| formula | symmetry | expt. | functional | formation energy [eV per atom] |
|---|---|---|---|---|
| ThSiTe | P4/nmm | - | r2SCAN+D4 | -0.99 |
| MnP-type iron monoarsenide | - | formation enthalpy = -43.51 kJ/mol, or -0.2255 eV/atom (westerveldite, 298.15 K) | DFT (r2SCAN) | -0.10 |